According to PET-OMat-S (machine-learned potential), the Sn2STe(010) surface in Cm (8.5 Å thick) has a surface formation energy of 0.14 J m-2. According to DFT-PBE, the TiSi(100) surface in Cmmm (10.8 Å thick) (remark: doubtful: it includes the strain energy of another functional's geometry) has a surface formation energy of 1.46 J m-2. At the DFT (LDA) level, the CdNaSb(010) surface in Pnma (11.8 Å thick) (remark: doubtful: it includes the strain energy of another functional's geometry) shows a surface formation energy of 0.49 J m-2. At the optB88-vdW level, the MnTi2Ca2O8(110) surface in C2/m (10.4 Å thick) (remark: doubtful: it includes the strain energy of another functional's geometry) shows a surface formation energy of 1.15 J m-2. According to DFT (LDA), the matlockite PbFCl(100) surface (6.1 Å thick) (remark: doubtful: it includes the strain energy of another functional's geometry) has a surface formation energy of 0.53 J m-2. At the PET-OMat-S (machine-learned potential) level, the (11-20) surface of Al3NPAs in P3m1 (7.3 Å film) shows a surface formation energy of 0.33 J m-2. In the lab, HfC (phase not stated) shows a mean surface energy of 1.825 J/m² (1773 K, multiphase equilibrium). According to PET-OMat-S (machine-learned potential), the (110) surface of zinc-blende HfC in F-43m (7.1 Å film) has a surface formation energy of 1.87 J m-2. According to AM05, the NiPdCoMn(110) surface in Pmm2 (8.6 Å thick) has a surface formation energy of 2.13 J m-2. According to DFT-PBEsol, the CuNiSe2S2(110) surface in P2/m (11.6 Å thick) has a surface formation energy of 0.30 J m-2. At the DFT-PBE level, the (100) surface of IrCuAl4 in I422 (12.1 Å film) shows a surface formation energy of 1.48 J m-2. At the rigid-ion Morse (force field) level, the ZnMg2O3(10-10) surface in P-3m1 (7.8 Å thick) shows a surface formation energy of 2.77 J m-2. According to DFT-PBE, the (11-20) surface of InAlSe3 in R3c (13.3 Å film) (remark: doubtful: it includes the strain energy of another functional's geometry) has a surface formation energy of 0.23 J m-2.